Simulation summary

LaYCN₂O₂ in #156 / MS-B86bl (remark: doubtful: the cell isn't fully relaxed) / average electron effective mass: 1.49 mₑ
CuCNS in #186, -2.4% strain along [11̄00], no Poisson relaxation / DFT-PBEsol / average electron effective mass: 0.75 mₑ
LiCdInSe₃ in #8, ε_biax = +1% in the (010) plane / PBEsol+D3(BJ) / average electron effective mass: 0.14 mₑ
Sc₂CdS₄ in #227 / DFT-PBEsol / average electron effective mass: 0.24 mₑ
Ge₇Se₆Te in #12 / GAM / average electron effective mass: 0.27 mₑ
InAlS₂Se in #36, ε_biax = +1.5% in the (010) plane / r2SCAN+D3(BJ) / average electron effective mass: 0.28 mₑ
ScCuS2O8 in C2/m / DFT-r2SCAN (remark: doubtful: two programs disagree under PBEsol) / average electron effective mass: 2.53 mₑ
ordered GaP₀.₄As₀.₂Sb₀.₄ in #44 / HLE17 / average electron effective mass: 0.04 mₑ
AuPF₆ in #216 / DFT (LDA) / average electron effective mass: 0.51 mₑ
Hf2GeSiO8 in P-4m2, +0.5% biaxial strain in the (001) plane / mBJ / average electron effective mass: 0.70 mₑ
fcc Ar in Fm-3m / r2SCAN+D3(BJ) / average electron effective mass: 0.57 mₑ; vs observed: electron mass 0.5 m_e (solid, from Wannier series of Xe impurity, impurity exciton spectra)
B₂S₂O₉ in #5 / r2SCAN+D3(BJ) / average electron effective mass: 0.64 mₑ
CClSb in #107, 1.5 GPa / rVV10 / average electron effective mass: 0.74 mₑ
ordered LiCNSe₀.₅S₀.₅ in #1, P1 atomic arrangement with 67% mixed pairs / DFT-r2SCAN (remark: doubtful: the cell isn't fully relaxed) / average electron effective mass: 1.39 mₑ
Pb₃MgSe₄ in #166, +1.5% strain along [11̄00], no Poisson relaxation / DFT-r2SCAN / average electron effective mass: 0.25 mₑ
Ca₃Ga₃Si₂SbO₁₄ in #150, ε_biax = -1.5% in the (0001) plane / DFT-PBEsol / average electron effective mass: 0.46 mₑ
Ba₄SbTe₂Br in #139 / MS-B86bl (remark: doubtful) / average electron effective mass: 0.41 mₑ
Cs₂K₂HgSb₂ in #166 / DFT (LDA) / average electron effective mass: 0.27 mₑ
WO₃ in #60 / HSEsol / average electron effective mass: 0.40 mₑ; vs observed: WO3 (P21/c): electron mass 0.9 m_e (298 K, approximate value)
36H-SiC in #156 / r2SCAN+D3(BJ) / average electron effective mass: 0.49 mₑ; vs observed: SiC (α, P63mc): electron mass 0.6 m_e (averaged effective mass)
ordered Cs₀.₅Rb₁.₅PdH₄ in #81, 2 GPa / DFT-PBEsol / average electron effective mass: 1.05 mₑ
C4H10Se in P1, on the lattice of C4H10S / MS-PBEl / average electron effective mass: 0.98 mₑ
C₁₀H₈N₆ in #4, 1.5 GPa / DFT (LDA) (remark: doubtful) / average electron effective mass: 5.25 mₑ
SrSbO3 in C2/m / mBJ / average electron effective mass: 0.35 mₑ
CdZn3Se3Te in Imm2 / DFT-r2SCAN / average electron effective mass: 0.11 mₑ
H₅AsCl₂ in #44 / PBEsol+D3 / average electron effective mass: 0.53 mₑ
C₅H₁₀N₁₀O₂ in #2 / HSE06+D3 (remark: doubtful) / average electron effective mass: 5.87 mₑ
ordered RbTe₀.₅Se₀.₅S₂ in #1, +2.4% [001] uniaxial strain / DFT-r2SCAN (remark: doubtful) / average electron effective mass: 0.78 mₑ
C₄H₄O₂ in #2 / GLLB-SC (remark: doubtful) / average electron effective mass: 4.88 mₑ
chalcopyrite AgAlS₂ in #122, shear strain of +1.5% between the [110] and [001] directions / DFT-PBEsol / average electron effective mass: 0.21 mₑ
α-SnSe in Pnma / rev-vdW-DF2 / average electron effective mass: 0.16 mₑ
BiSe₂ in #12, -2.4% [010] uniaxial strain / r2SCAN+D3(BJ) / average electron effective mass: 0.22 mₑ